Simulation summary

## hydroxylated α-cristobalite SiO₂(101) with 4.9 single silanols per nm², etch step (*O)SiF3 + HF(g) + H2O(g) → *OH + H2O(g) + SiF4(g) (HF breaking the last Si-O back bond, with H2O as the proton's relay; once the site has reacted with 2 HF), periodic surface cell, 1.63 nm² in area
RPBE//r2SCAN+rVV10 results
remark: r2SCAN+rVV10 missed its lab check on barriers
barrier height measured from the adsorbed state: 1.42 eV
energy of the transition state relative to the isolated reactants: 0.70 eV
reverse barrier from the adsorbed products: 1.32 eV
overall barrier including desorption (largest rise from any state to a later one): 1.42 eV